Computed values

[HSE06 on r2SCAN geometries] a-InGaZnO4 (cooling rate 270 K/ps), O atom (bonded to 1 In, 1 Ga and 1 Zn at 1.79 to 2.16 Å), pristine, quenched model 2 (remark: such values missed their lab check; a learned potential made the glass): electric quadrupole coupling constant C_Q of the O-17 nucleus = -4.21 MHz
[DFT-LDA] 8-formula-unit CaTiO3 perovskite supercell with 3 Sn substituted for Ti, space group P1, single quasi-random configuration, relaxed stress-free cell, referred to pseudocubic axes a ≤ b ≤ c (remark: not checked against measurements): a-axis length = 3.808 Å, b lattice parameter = 3.827 Å, length of lattice vector c = 3.833 Å, formula unit volume V_fu = 55.84 Å³, mean interoctahedral B–X–B bond angle = 149.8 degrees, largest cell-angle deviation Δθ_max from 90° = 1.6 degrees
[optB88-vdW//rev-vdW-DF2] CH3NCH2 on the Si-terminated (111) surface of C54-phase TiSi2 (remark: the same calculation in rev-vdW-DF2 missed its lab check on binding energies): adsorption free energy in the harmonic approximation at 200 °C and 10 Pa = -0.33 eV, adsorption free energy in the harmonic approximation at 300 °C and 10 Pa = -0.05 eV, adsorption free energy in the harmonic approximation at 400 °C and 10 Pa = 0.22 eV
[HSE06 hybrid DFT] wurtzite AlN in which Zn replaces 4.17% of the cations and O replaces 4.17% of the anions, unstressed, disorder represented by a single Al46Zn2N46O2 quasirandom cell: static k value perpendicular to the c-axis at fixed strain = 7.80, static dielectric constant parallel to c at constant strain, ε_∥^S = 9.20
[HSE06 on r2SCAN+rVV10 geometries] isolated slab with 6 metal-atom layers built from bulk ferroelectric Pca21 HfO2 in the (001) orientation, polar axis c, in-plane lattice relaxed, with areas as cut, with 1 × (OH⁻ added on the positive face and H⁺ added on the negative face) per 26 Å² cell (remark: not checked against measurements; rough, as the bare film leaves this phase): total-energy change per pair of compensating surface charges, relative to the bare film, with H2O consumed (negative if favored) = 0.307 eV
[r2SCAN+rVV10] magnesium- and silicon-codoped wurtzite AlN, with 8.33% and 8.33% of cation sites occupied, respectively, (0001) epitaxial film, +1% biaxial strain, alloy modeled by one Al40Mg4Si4N48 SQS (remark: not checked against measurements): static k value perpendicular to the c-axis at fixed strain = 8.13, static dielectric constant parallel to c at constant strain, ε_∥^S = 9.50
[PBE0-D3(BJ)/SMD//B3LYP-D4] Ge-O bond breaking by F⁻(aq) in GeO2 modeled as a GeF3-OGe(OH)3 cluster, 3 additional explicit H₂O, etchant at 1 mol L⁻¹, associative reaction path (remark: this method missed its lab check): Gibbs free energy of the reactant complex relative to the separated reactants at 25 °C = 9.4 kJ mol⁻¹, G_rel of the 1st intermediate (adduct, T = 25 °C, referenced to separated reactants) = -63.3 kJ mol⁻¹, free energy of the second transition state (formation of the Ge–O bond) relative to the isolated reactants at 25 °C = -48.6 kJ mol⁻¹, Gibbs energy ΔG of the 2nd intermediate (addition complex) relative to the infinitely separated reactants at 25 °C = -78.7 kJ mol⁻¹, Gibbs energy ΔG of transition state 3 (involving 3 hydrogen transfers) at 25 °C referenced to the reactants at infinite separation = -48.0 kJ mol⁻¹, ΔG(INT3, adduct) vs. separated reactants at 25 °C = -63.4 kJ mol⁻¹
[optB86b-vdW on r2SCAN geometries] cubic TiN (space group Fm-3m), Na diffusion by exchange with a vacancy, Ti sublattice, paired with V_Ti, rich limits at the elemental references or the onset of spontaneous vacancy formation, other compounds not considered (remark: the same calculation in r2SCAN missed its lab check; diffusion in real samples may be far faster): diffusion activation energy at the equilibrium vacancy concentration under Ti-rich conditions = 6.34 eV, diffusion activation energy at the equilibrium vacancy concentration under N-rich conditions = 3.83 eV